Computed values

F6NaOs [R-3m, no. 166] | DFT (PBEsol) (remark: doubtful: the cell is unstable against strain in DFT) | single-crystal elastic constant C11: -1.53 GPa | single-crystal elastic constant C12: 47.93 GPa | single-crystal elastic constant C13: 14.67 GPa | single-crystal elastic constant C33: 31.45 GPa | single-crystal elastic constant C44: 4.80 GPa
Rh3Sn [Pm-3m] | DFT (PBEsol) (remark: without LO-TO splitting) | ω_max(Γ): 221 cm-1
ZnPb2HgS4 [P-42m] | PET-OMat-S (machine-learned potential) (remark: without LO-TO splitting) | ω_max(Γ): 263 cm-1
Co5In [P-62m, no. 189] | hybrid DFT (HSE06) (remark: doubtful) | E_form: 0.04 eV/atom
SnTa3 [Cmmm, no. 65] | SOGGA | N(E) within ~0.4 eV of E_F: 0.694 states/eV per atom
AlAsBi3Ga3 [Pmm2, no. 25] | TPSS | E_form: -0.01 eV/atom
SrO2 [C2/c] | mTASK | calculated bandgap energy: 5.18 eV
CaYB2O6 [R-3], on the lattice of BaYB2O6 | hybrid DFT (HSE06) | lowest zone-center optical phonon frequency (negative if imaginary): -79.71 cm-1
Mo2S2Se4W [Cm, no. 8], +1.2% uniaxial deformation along [010] | r2SCAN+D3(BJ) | a: 15.90 Å | b-axis lattice constant: 3.300 Å | lattice parameter c: 7.395 Å | crystallographic density D_x: 7.048 g/cm³ | average nearest-neighbor distance: 2.467 Å | smallest first-neighbour distance of selenium: 2.516 Å
CaLaRh2 [P4/mmm, no. 123] | hybrid DFT (HSE06) | calculated bandgap energy: 0.00 eV
Ag7Si [Fm-3m, no. 225] | TM | N(E) within ~0.2 eV of E_F: 0.243 states/eV per atom
O12WY6 [R-3, no. 148], +2.4% uniaxial deformation along [0001] | PET-MAD-S 1.6 (machine-learned potential) | E_strained − E_unstrained: 4.843 meV/atom | axial stress under uniaxial loading (tensile positive): 4.665 GPa
AgC2GaV4 [P-6m2, no. 187] | PET-OMAD-S (machine-learned potential) (remark: without LO-TO splitting) | ω_max(Γ): 712 cm-1
indium antimony telluride (In3SbTe2) [Immm, no. 71], under an applied pressure of 1 GPa | PET-OMat-S (machine-learned potential) | cell volume per atom: 29.7 Å^3/atom
As2BaMg2O8 [R-3, no. 148] | r2SCAN+D4 | lowest zone-center optical phonon frequency (negative if imaginary): 83.75 cm-1 | average ε_∞: 3.008 | orientationally averaged refractive index in the long-wavelength limit: 1.734 | birefringence Δn (n_e − n_o): -0.017
Cs2NaInCl6 [Fm-3m] | PBEsol+D4 | cell volume per atom: 28.2 Å^3/atom
Mg2GeO4 [Fddd] | PET-OMat-S (machine-learned potential) | lowest zone-center optical phonon frequency (negative if imaginary): -56.17 cm-1
Al2PdSe4 [I-42m, no. 121] | DFT (r2SCAN) | N(E) within ~0.2 eV of E_F: 0.631 states/eV per atom
BiBr6LiNa2 [R3, no. 146] | r2SCAN+D3(BJ)-ATM | E_form: -1.57 eV/atom
Be5Pt [F-43m, no. 216], sheared by +1.12% between the [001] and [110] axes | rMGGAC (remark: doubtful: the gap is so narrow that the bands may be crossed or inverted) | calculated bandgap energy: 0.03 eV
ordered Mg0.75Cd0.25O [R-3m, no. 166] | MACE-MPA-0 (machine-learned potential) | single-crystal elastic constant C44: 72.30 GPa | ν_H: 0.258 | longitudinal sound velocity v_l (polycrystalline): 7.210 km/s | polycrystalline shear wave velocity: 4.119 km/s | Debye temperature from elastic constants: 620.2 K
ordered AlP0.25As0.75 [Pmm2, no. 25], -3% uniaxial deformation along [001] | DFT (r2SCAN) | maximum first-shell bond length around arsenic: 2.456 Å | average transverse strain: 1.011 %
AlCuPt2 [P4mm, no. 99] | DFT (PBEsol) (remark: doubtful: the cell is unstable against strain in DFT) | single-crystal elastic constant C11: 144.0 GPa | single-crystal elastic constant C12: 228.0 GPa | single-crystal elastic constant C13: 196.4 GPa | single-crystal elastic constant C33: 289.3 GPa | single-crystal elastic constant C44: 81.44 GPa
AgCoGaZn [F-43m, no. 216] | DFT (PBEsol) | single-crystal elastic constant C12: 142.5 GPa | single-crystal elastic constant C44: 68.30 GPa | maximum spin magnetic moment on a single atom: 0.506 μ_B | ν_H: 0.420